DFT results

With r²SCAN, we obtain for YGaCl₆ in #148 (using the BiGaCl₆ cell parameters) a hole mass (harmonic mean over directions) of 2.552 m_e, a shear modulus (Hill average) of 19.72 GPa, a Young's modulus (Hill average) of 46.65 GPa, an elastic constant C11 of 44.50 GPa and an elastic constant C12 of 2.80 GPa. Calculations on SrHfSb₂O₈ in #164 with AM05 (remark: doubtful) yield a hole mass (harmonic mean over directions) of 3.479 m_e. Calculations on LiNbO3-type zinc metagermanate in #161 (under an applied pressure of 1.5 GPa) with r²SCAN yield a hole mass (harmonic mean over directions) of 2.456 m_e. With PBEsol+D3(BJ), we obtain for C12H6Te6 in C2/c a hole mass (harmonic mean over directions) of 0.919 m_e.